Simulation summary

With r²SCAN, we obtain for ZrTi3C2Se2 in P3m1 a calculated Eg of 0.00 eV.